Simulation summary

According to harmonic transition-state theory on r²SCAN+rVV10//rev-vdW-DF2, CH$_3$CH$_2$OH* dissociation to CH$_3$CH$_2$O* + H* on Cl/Ru(0001) with 5.9 Cl atoms/nm² (1.02 nm² cell) (remark: the same calculation in rev-vdW-DF2 missed its lab check on clean surfaces' barriers) has a log10 of the forward rate constant in s⁻¹ at 200 °C of 3.7, a log10 of the forward rate constant in s⁻¹ at 300 °C of 5.3, a log10 of the forward rate constant in s⁻¹ at 400 °C of 6.5 and a log10 of the reverse rate coefficient in s⁻¹ per surface site at 300 °C, for unit coverages of the reacting species of 4.9.
According to harmonic transition-state theory on rev-vdW-DF2, the reaction Ir(acac)3* → Ir(acac)2* + acac* on Ir(111) precovered with 3.7 NH per nm² (1.61 nm² cell, acac: acetylacetonate) (remark: this method missed its lab check on clean surfaces' barriers; the layer has a lower arrangement that the search missed; the search may have missed a lower arrangement of the layer; may be too fast, as any rise to the separated fragments isn't counted) has a log10 of the forward rate constant in s⁻¹ at 200 °C of -2.9, a log10 of the forward rate constant in s⁻¹ at 300 °C of 0.0 and a log10 of the forward rate constant in s⁻¹ at 400 °C of 2.0.